crystal  space group  system  expt.  method  remark  result
TiS3  P21/m  no spin  TiS3 (P21/m): density = 3.25 g/cm³ (x-ray)  r2SCAN+rVV10  -  ρ 3.22 g/cm3; E_coh per atom 4.70 eV/atom
SrGaTaO₅  C2/c, No. 15  -  -  r²SCAN  -  surface V_O formation energy 3.67 eV
ZB indium(III) phosphide  -  -  -  the study of doping limits (r2SCAN, against HSE06's band edges)  -  E_C − E_F at the n-type doping limit -0.95 eV; lowest Fermi level attainable by p-type doping, referenced to the VBM -0.42 eV; max(n-type doping limit below CBM, p-type doping limit above VBM) -0.42 eV
OsGe32Si31  P-43m  (211) surface  -  r²SCAN  -  surface energy σ 1.31 J m-2
TlVO3  Pbcm  -  -  r2SCAN+rVV10  -  mean atomic volume 16.1 Å^3/atom
yttrium sesquibromide (Y₂Br₃)  C2/m, No. 12  -  -  vdW-DF3-opt2  -  ρ 4.78 g/cm3; energy relative to competing phases -27 meV per atom
LaNiGa  P21/c  -  -  r2SCAN+rVV10  -  total magnetic moment per atom 0.00 μ_B/atom
Li₂Mg₆Al  C2/m, No. 12  -  -  r²SCAN  -  B_0 37 GPa
Li₂Ta₃N₅(001) surface  C2/m, No. 12  -  -  r²SCAN  -  surface energy σ 1.38 J m-2
HoH₂I  R3̄m, No. 166  -  -  HSE  4f levels left out  calculated energy band gap 2.27 eV
NaZnAs  P4/nmm, No. 129  -  -  r2SCAN+rVV10  -  modulus of rigidity (G) 27 GPa; Young's modulus (Y) 67 GPa
Hf₆MnRu₅  Immm, No. 71  -  -  r²SCAN  -  formation energy from the elements -0.72 eV/atom
LiSrAgSiS₄  I4̄, No. 82  -  -  r²SCAN  -  hydrogenic acceptor level depth E_A − E_V 128.8 meV; orbit radius of an acceptor-bound hole in the hydrogenic model 5.8 Å; donor level depth E_C − E_D (hydrogenic model) 84.5 meV; effective donor Bohr radius a_D 8.7 Å; effective static dielectric constant seen by a point charge 10.1
La2O2(O2)  C2/m  (11-1) surface  -  r2SCAN+rVV10  -  surface energy σ 0.89 J m-2
lutetium hafnate (Lu₂Hf₂O₇)  C2/m, No. 12  Mg interstitial (Mgᵢ)  -  r2SCAN, against HSE06's band edges  -  deepest defect level measured from the nearest band edge 1.00 eV
LuRuB2  Pnma  -  -  r²SCAN  -  ρ 10.42 g/cm3; energy relative to competing phases -13 meV per atom; E_coh per atom 6.46 eV/atom; D(E_F) 0.58 per eV per atom
Cu₂SnSeS₂  Cmc2₁, No. 36  -  -  r²SCAN  -  modulus of rigidity (G) 27 GPa; Young's modulus (Y) 73 GPa
Y₂Si₃O₃N₄  P2₁, No. 4  -  -  r²SCAN  -  ρ 4.28 g/cm3; energy relative to competing phases 1 meV per atom; E_coh per atom 6.52 eV/atom
Be₈Cd₈Ge₁₆SbP₃₁  P1, No. 1  -  -  r2SCANh  -  calculated E_g^SOC 1.60 eV; ρ 4.17 g/cm3; energy relative to competing phases 56 meV per atom
CoGa2  P4/mmm  dilute Cu solute  -  r²SCAN  -  heat of solution of copper on the gallium sublattice 0.08 eV; enthalpy of solution of Cu substituting for Ga at the solubility limit 0.20 eV; relaxation volume of Cu on the Ga site -2.1 Å^3; Cu–vacancy binding energy for Cu on the Ga site -0.13 eV
TlTaWO₆  Ima2, No. 46  -  -  r2SCAN+rVV10, averaged at 300 K  -  direction-averaged hole mass 5.44 mₑ
Rh₅Ir₃  P4/mmm, No. 123  -  -  r²SCAN  -  formation energy from the elements -0.02 eV/atom
LaPtInH₂  P6₃/mmc, No. 194  neutral missing La atom (V_La), μ_La at the La-rich limit  -  r²SCAN  -  E_form 3.33 eV
protactinium dicarbide (PaC₂)  I4/mmm, No. 139  -  -  r²SCAN  -  mean atomic volume 13.3 Å^3/atom
HgCd4Se5  R3m  -  -  HSE  -  valence band complexity factor N_v*K* from HSE06 1.2; HSE06 hole effective mass along the lightest direction 0.45 mₑ; largest principal hole effective mass (HSE06) 7.94 mₑ; minimum same-k energy spacing between the topmost valence band and the next near the valence band maximum in HSE06 0.08 eV; assured hole Fermi surface complexity factor (HSE06) 1.2; assured DOS mass m_d* for holes from HSE06 0.73 mₑ
BaMn₂O₄  Pbcm, No. 57  -  -  r2SCAN+rVV10  -  maximum magnetic moment on an individual atom 3.10 μ_B; magnetic polarization J 0.00 T; min(E_non-FM) − E_FM -98 meV per magnetic atom
Hf₄NbN₅  P6̄m2, No. 187  -  -  r²SCAN  -  B_0 285 GPa
MgFe₂PdO₆  R3, No. 146  -  -  r²SCAN  -  B_0 200 GPa
SbAsSe₃(010) surface  P2₁/c, No. 14  -  -  r²SCAN  on (010), next to As and Se  r2SCAN activation energy for H₂ dissociation from the gas phase 1.661 eV; transition-state (TS) energy for H₂ splitting at the r2SCAN level 1.66 eV; r²SCAN co-adsorption energy of adjacent H₂ fragments 0.88 eV
CaTi5O11  P21/c  (010) surface  -  r²SCAN  -  surface energy σ 1.07 J m-2
Ba₈Ca₈Mo₇TeF₅₆  P1, No. 1  -  -  r2SCAN+U  -  formation energy from the elements -3.59 eV/atom
Zr4N3  C2/m  (31-1) surface  -  r²SCAN  -  E_ad (intact H₂O, r2SCAN) -0.74 eV